- SrBe3O4 (P-62c): a search for surface states (r2SCAN) theoretical energy range of the band gap covered by surface states 1.06 eV, theoretical intrusion of filled surface bands into the bulk gap 0.19 eV, theoretical intrusion of empty surface bands into the bulk gap 0.87 eV
- magnesium germanium nitride (I-42d): a search for surface states (r2SCAN+rVV10) (remark: may differ on a face or cut of like energy) theoretical energy range of the band gap covered by surface states 0.75 eV, theoretical intrusion of filled surface bands into the bulk gap 0.38 eV, theoretical intrusion of empty surface bands into the bulk gap 0.37 eV
- holmium oxide chloride (P4/nmm): a search for surface states (r2SCAN+rVV10) (remark: 4f levels left out) theoretical energy range of the band gap covered by surface states 0.18 eV, theoretical intrusion of filled surface bands into the bulk gap 0.00 eV, theoretical intrusion of empty surface bands into the bulk gap 0.18 eV
- 3C-carborundum: a search for surface states (r2SCAN) theoretical energy range of the band gap covered by surface states 1.10 eV, theoretical intrusion of filled surface bands into the bulk gap 0.54 eV, theoretical intrusion of empty surface bands into the bulk gap 0.57 eV
- Mg<sub>3</sub>ZnBeTe<sub>5</sub> (P1): a search for surface states (r2SCAN+rVV10) (remark: may differ on a face or cut of like energy) theoretical energy range of the band gap covered by surface states 0.12 eV, theoretical intrusion of filled surface bands into the bulk gap 0.00 eV, theoretical intrusion of empty surface bands into the bulk gap 0.12 eV
- AgAl3AsPS2 (Pmc21): a search for surface states (r2SCAN) theoretical energy range of the band gap covered by surface states 0.04 eV, theoretical intrusion of filled surface bands into the bulk gap 0.04 eV, theoretical intrusion of empty surface bands into the bulk gap 0.00 eV
- CaAg<sub>2</sub>Sn<sub>2</sub>Cl<sub>8</sub> (Pnn2): a search for surface states (r2SCAN+rVV10) theoretical energy range of the band gap covered by surface states 0.00 eV, theoretical intrusion of filled surface bands into the bulk gap 0.00 eV, theoretical intrusion of empty surface bands into the bulk gap 0.00 eV